Calculated properties

Within LAK ΔSCF on r2SCAN geometries, a Ga atom (neighbours O at 1.82, 1.84 and 1.88 Å; H at 1.63 Å; nearest metal In at 2.89 Å; 1.63 Å from the defect) at interstitial H (charge -1; as H on metal; nearest metals Ga at 1.6 Å, In at 2.1 Å, Zn at 2.6 Å, Zn at 3.2 Å and Zn at 3.3 Å) in non-crystalline InGaZnO4 formed by cooling at 3 kelvin per picosecond (remark: not checked against measurements; a learned potential made the glass; usually not the lowest form at this charge; includes a lasting rearrangement of the glass; without the cell's charged background, about 0.2 eV higher per unit of positive charge) is found to have a core-level Ga 2p binding-energy shift (relative to its element's mean in the defect-free film) of -0.09 eV.